DFT results

formula	case	theory	remark	smallest bond length d(Ru–H) [angstrom]	largest bond length d(Ru–H) [angstrom]	lower end of the Ru–Ru bond-length range [angstrom]	longest Ru–Ru bond [angstrom]	d(Ru–O_ads) [angstrom]
Ru(0001), with a full layer of H in fcc hollows	surface Ru atom (bonded to 2 H and 9 Ru, and to O of the adsorbate; level with the adsorbate-free surface's top heavy atom; one of 3 alike) beside reacted O2 (turned into HO2 (with H from the slab, on Ru)), coverage 0.99 per nm²	r2SCAN+rVV10	other products may be lower	1.88	1.92	2.58	2.77	2.13